Calculations on Nb7ScNa26O32 (P1) with DFT-r2SCAN yield a Na extraction potential at the weakest-binding occupied site of 1.33 V, a decrease in cell volume on removing the least strongly bound Na atom of 10.4 Å3, an E_b of the most loosely bound Na atom of 1.33 eV, a ΔM_tot of the cell on removal of one Na atom of 1 Bohr magnetons and a V_onset for Na extraction of 1.33 V.